First-principles data

Q: What does r²SCANh give for ScInPbI₆ in P312, no. 149?
A: The calculated band gap is 2.80 eV.

Q: What does PBEsol give for CdBeZn₂S₄ in P3m1, no. 156 (+2.25% shear strain between [1-100] and [0001]) (remark: without LO-TO splitting)?
A: The highest zone-center phonon is 584 cm-1.